DFT results

HSE06 gives Mg2CdS2Se(100) (Cmc2_1, orthorhombic) (12.3 Å thin film) an ionization potential of 6.81 eV.
HSE06 predicts that Nb4Mo3Cr (P4/mmm, tetragonal) (remark: doubtful: it includes the strain energy of another functional's geometry) has an E_form of 0.05 eV per atom.
BEEF-vdW predicts that Co5CuGa4(110) (P4/mmm, tetragonal) (8.0 Å thin film) has an electronic density of states near the Fermi level (within about 0.2 eV) of 0.982 states/eV per atom, a spin polarization near E_F of -48.93 % and a maximum site-projected spin moment of 1.406 Bohr magnetons.
r²SCAN predicts that neutral antisite Ru on the Mn sublattice (RuMn) in Mn2RuC6N6 (P-31m, trigonal) (30-site supercell) has an average outward breathing displacement of the defect's nearest neighbours of -0.151 Å and a maximum host-atom displacement of 0.214 Å.
PBEsol predicts that Sb substituting for Cd (site 1 of 2) in CdHgSSe (Pm) (1 in 8) has a calculated energy gap between occupied and unoccupied states of 0.000 eV.
HSE06 gives Co5Ga4Al(101) (P4/mmm, tetragonal) (8.3 Å thin film) (remark: doubtful: it includes the strain energy of another functional's geometry) a γ_surf of 1.30 J/m^2.
PBEsol gives Co3Si (Pmmn, orthorhombic) a net magnetic moment μ of 0.70 μ_B/atom.
PET-MAD-S 1.6 (machine-learned potential) gives MgY3Ir3Zn2 (Amm2) a bulk modulus B_0 of 104 GPa.
PBEsol gives FeNi5 (P4/mmm, tetragonal) an electronic density of states near the Fermi level (within about 0.2 eV) of 1.283 states/eV per atom, a spin polarization near E_F of -70.68 % and a maximum site-projected spin moment of 2.557 Bohr magnetons.
HISS gives the (001) surface of Ta5WMo6 (Immm) (20.3 Å film) a calculated energy band gap of 0.00 eV.
PBEsol gives RbMgCrBr6 (P312, trigonal) a bulk modulus B_0 of 16 GPa.
r²SCAN predicts that In6NP4As (R3, rhombohedral) has a lattice parameter along the a axis of 7.068 Å and a c lattice constant of 20.04 Å.
HSEsol gives Sb4STe5 (Cm, monoclinic) a calculated energy band gap of 0.36 eV.
r2SCAN+SOC predicts that a substitutional Ru impurity at the Ir site (RuIr) in SrLaIr2Ga2 (P-3m1, trigonal) (sublattice concentration 1/8) (remark: doubtful: it includes the strain energy of another functional's geometry) has a substitution energy of 1.06 eV.
HSE06+D3 gives Te4O6ClF3 (P1, triclinic) a calculated energy band gap of 4.55 eV.
r²SCAN gives a substitutional Ni impurity at the B site (NiB) (4-fold site) in MgB4 (Pnma, orthorhombic) (sublattice concentration 1/32) a lattice parameter along the a axis of 5.643 Å, a b-axis lattice constant of 4.362 Å, a c lattice constant of 7.434 Å, an average of the 4 shortest interatomic distances from the doping site of 1.934 Å and a change in average atomic volume of 2.970 %.
MACE-MPA-0 (machine-learned potential) gives V5Sn (Cmmm) a bulk modulus B_0 of 142 GPa.
PBEsol predicts that a neutral As vacancy in In2AlPAs2 (P-3m1) (24-atom cell) has an electronic density of states near the Fermi level (within about 0.4 eV) of 0.344 states/eV per atom.
r²SCAN gives Mn substituting for Sn in kesterite Cu2ZnSnSe4 (I-4) (1 in 4) a lattice parameter along the a axis of 5.680 Å, a c lattice constant of 11.29 Å, an average of the 4 shortest interatomic distances from the doping site of 2.479 Å and a change in average atomic volume of -1.450 %.
PBEsol+DMFT gives Ni9ZnSb2 (P4/mmm, tetragonal) a largest lasting magnetic moment of any d shell in the paramagnetic regime of 0.276 Bohr magnetons and a largest unscreened (instantaneous) d-shell local moment of 1.007 Bohr magnetons.
vdW-DF2 gives Ti2Sn(001) (I4/mmm, tetragonal) (13.5 Å thin film) an electron work function of 2.84 eV.
HISS gives PdNi(11-20) (P3m1, trigonal) (7.9 Å thin film) (remark: doubtful: it includes the strain energy of another functional's geometry) a γ_surf of 1.45 J/m^2.
DD-RSH-CAM predicts that YMn3Ga4O12 (Im-3, cubic) (remark: not the ground state) has a net magnetic moment μ of 0.60 μ_B/atom.
r²SCAN gives Nb3Ga2C(001) (P4_132, cubic) (7.0 Å thin film) a γ_surf of 2.55 J/m^2.
r²SCAN predicts that a substitutional Sn impurity at the Ga site (SnGa) in Fe2CoGa (P4/mmm, tetragonal) (sublattice concentration 1/8) has an electronic density of states near the Fermi level (within about 0.4 eV) of 0.522 states/eV per atom, a spin polarization near E_F of -32.06 %, a total magnetic moment per cell of 55.91 Bohr magnetons and a maximum site-projected spin moment of 2.828 Bohr magnetons.
LDA gives orthorhombic CaTiO3(001) (5.3 Å thin film) (remark: doubtful: it includes the strain energy of another functional's geometry) a γ_surf of 1.27 J/m^2.
r2SCAN+rVV10 gives Cs2Ag2CrTe4 (C2/m, monoclinic) a net magnetic moment μ of 0.30 μ_B/atom.
r2SCAN+rVV10 predicts that Sr6Pt2Au(10-10) (P-31m, trigonal) (12.9 Å thin film) has an electron work function of 2.75 eV.
r2SCAN+rVV10 predicts that a substitutional Ga impurity at the Pt site (GaPt) (site 2 of 2) in Fe6Pt2PdNi (P4mm, tetragonal) (Ga doping level: 25%) has an electronic density of states near the Fermi level (within about 0.4 eV) of 0.673 states/eV per atom, a spin polarization near E_F of -59.07 %, a total magnetic moment per cell of 38.3 Bohr magnetons and a maximum site-projected spin moment of 3.161 Bohr magnetons.
r²SCAN gives CsCuS(100) (Cmcm, orthorhombic) (7.9 Å thin film) an ionization potential of 2.57 eV.
PBEsol+DMFT gives a substitutional Y impurity at the Ta site (YTa) in L12 TaCo3 (sublattice concentration 1/8) a largest lasting magnetic moment of any d shell in the paramagnetic regime of 0.235 Bohr magnetons and a largest unscreened (instantaneous) d-shell local moment of 1.444 Bohr magnetons.
HSE12s predicts that BaCaNi4Ge2(11-20) (P-6m2, hexagonal) (6.1 Å thin film) (remark: doubtful: it includes the strain energy of another functional's geometry) has a γ_surf of 1.11 J/m^2.